Computed values

Within DFT (r2SCAN), Sc₄Ir₃Hg₂ in I4/mmm (along: 0 0 1) is found to have an ideal strength in tension of 8.2 GPa and a tensile strain at maximum stress of 13 %.
Within DFT (r2SCAN), NiBO₃ in R-3 is found to have a shear modulus μ of 113 GPa and a tensile modulus of 284 GPa.